At the DFT (PBEsol) level, Y₂ScInO (P4/mmm) (remark: without LO-TO splitting) shows an ω_max(Γ) of 414 cm⁻¹. At the DFT (r2SCAN) level, Nb₃Co₂Cu (P3̄m1) (remark: without LO-TO splitting) shows an ω_max(Γ) of 256 cm⁻¹. At the r2SCAN+D3(BJ) level, TeAsCl (P6₃mc) (+2.4% uniaxial strain along [1-100], other dimensions held) (remark: without LO-TO splitting) shows an ω_max(Γ) of 257 cm⁻¹. At the DFT (r2SCAN) level, Cs₂KYCl₆ (Fm3̄m) (on the lattice of Cs2KScCl6) (remark: without LO-TO splitting) shows an ω_max(Γ) of 311 cm⁻¹. According to PET-OMAD-S (machine-learned potential), ZnSiSb₂ (I4̄2d) (remark: without LO-TO splitting) has an ω_max(Γ) of 336 cm⁻¹. According to DFT (r2SCAN), MgCd3O4 (P-43m) (remark: without LO-TO splitting) has an ω_max(Γ) of 504 cm⁻¹. At the DFT (PBEsol) level, MgLaYAl (F4̄3m) (remark: without LO-TO splitting) shows an ω_max(Γ) of 221 cm⁻¹. According to DFT (r2SCAN), K₂Li₄LaAcAs₄ (C2/m) (+1% biaxial strain in the (001) plane) (remark: without LO-TO splitting) has an ω_max(Γ) of 382 cm⁻¹.